Calculated properties

Crystal	Space group	System	Functional	Remark	Result
InSn	No. 194	-0.5% biaxial strain in the (11-20) plane	PBEsol	doubtful	average DOS within approximately ±0.2 eV of the Fermi level 0.552 states/eV per atom; Fermi velocity averaged over the Fermi surface 10.75 10⁵ m/s
Ta2NbWO8	Imm2	+1.6% biaxial strain in the (001) plane, other dimensions held	PBEsol	doubtful: the cells may differ in a second way, such as a distortion that only some of them made, so their differences needn't come from the stated change	mean nearest-neighbour (NN) spacing 2.025 Å; shortest O–X distance (X in the first shell) 1.993 Å; distance from O to its farthest first-shell neighbor 2.109 Å
InSbS4	No. 65	at 2 GPa	PBEsol	-	theoretical band-gap energy 0.00 eV
Ta2NbN3	P-6	-	revPBE	-	heat of formation -1.23 eV/atom
ErAgOS	No. 119	-	PBE	-	near-EF spin polarization -95.52 %; maximum spin magnetic moment on a single atom 2.743 μB
Sr2HfTiO6	No. 87	-	SevenNet-l3i5 (machine-learned potential)	without LO-TO splitting	highest phonon wavenumber at q = 0 (without LO–TO splitting) 797 1/cm
HgZnTe2	No. 160	-	RPBE	doubtful: so small a gap may close between the k-points	theoretical band-gap energy 0.05 eV
YSc	No. 187	-2.4% biaxial strain in the (0001) plane	PET-MAD-S 1.6 (machine-learned potential)	-	mean atomic volume 28.3 A^3/atom
C5Ge3Si2	Cm	-	PBE	-	mean atomic volume 11.8 A^3/atom
NiO	R-3m	+3% biaxial strain in the (11-20) plane	PBEsol	-	εzz (z normal to the (11-20) plane) -3.086 %
Ga3Sb3Se4Te5	No. 8	-	PBE+D3(BJ)	-	average Ga-site bond length (6 nearest neighbors) 2.796 Å
BaPbTi2O6	No. 123	-	WC	-	mean atomic volume 12.4 A^3/atom